DFT results

[PBE] Ga8P7Sb (Cm, #8), under uniaxial strain of +3% in the [010] direction: effective mass of electrons = 0.15 mₑ
[PBEsol] Pb2ZrTiO6 (Pmm2, #25) (remark: doubtful): effective mass of electrons = 0.99 mₑ
[AM05] MgSiN2 (R3m, #160), +1.5% equibiaxial strain in (0001): effective mass of electrons = 0.25 mₑ
[r²SCAN] W2TeO9 (Cmmm) (remark: doubtful): effective mass of electrons = 0.28 mₑ
[PBE] MgZn3O4 (Pmm2, #25), under uniaxial strain of -1.6% in the [100] direction: effective mass of electrons = 0.20 mₑ
[LDA] Cs3BrI2 (P4/mmm, #123), under biaxial strain of +1.5% in the (001) plane, other dimensions fixed: effective mass of electrons = 0.28 mₑ
[revPBE+D3(BJ)] GaAlN2 (P3m1, #156), +3% equibiaxial strain in (0001): effective mass of electrons = 0.22 mₑ
[r²SCAN] HfTiZr2O8 (P-42m, #111), under uniaxial strain of +3% in the [001] direction: effective mass of electrons = 2.60 mₑ
[LDA] CdZn4S5 (R3m, #160), under uniaxial strain of +1% in the [0001] direction: effective mass of electrons = 0.16 mₑ
[PBEsol] MgZn2O3 (P3m1, #156), under uniaxial strain of -1% in the [1-100] direction: effective mass of electrons = 0.22 mₑ
[PBEsol] delafossite CuInO2: effective mass of electrons = 0.51 mₑ
[PBEsol] InGa3O6 (Cm, #8), pressure: 1.5 GPa: effective mass of electrons = 0.20 mₑ
[PBEsol] Y2Ga3N5 (R-3m, #166): effective mass of electrons = 0.34 mₑ
[PBE] Li2PbSb2O7 (I4/mmm, #139) (remark: doubtful: the gap is so narrow that the bands may be inverted): effective mass of electrons = 0.34 mₑ
[PBE] LuY2O4Cl (P4/mmm, #123), pressure: 6 GPa: effective mass of electrons = 0.53 mₑ
[revPBE] LuYTa2O8 (P2, #3): effective mass of electrons = 2.18 mₑ
[PBEsol] HfSiO4 (P-421m, #113), pressure: 5 GPa: effective mass of electrons = 1.58 mₑ
[vdW-DF-C09] SnSi3O8 (C2/m): effective mass of electrons = 0.36 mₑ
[MS2] HfZrTi2O8 (Cmm2, #35), uniaxial ε_[100] = +1%, ε⊥ = 0 (remark: doubtful: the result may have an error that comes from the set-up or the analysis): effective mass of electrons = 1.33 mₑ
[PBEsol] GaAlAs2 (P3m1, #156), under biaxial strain of +1.5% in the (0001) plane, other dimensions fixed: effective mass of electrons = 0.06 mₑ
[SCAN] AgLiTa2O6 (Cmmm), at 12 GPa: effective mass of electrons = 0.42 mₑ
[LAK] tetragonal BaTiO3, +1.5% equibiaxial strain in (100): effective mass of electrons = 0.75 mₑ; vs observed: BaTiO3 (P4mm): electron mass = 6.5 m_e (n-type)
[PBEsol] Ga4AlAs5 (I-4, #82): effective mass of electrons = 0.04 mₑ
[revTPSS] CdZnTe2 (R3m, #160), -2.4% equibiaxial strain in (0001): effective mass of electrons = 0.08 mₑ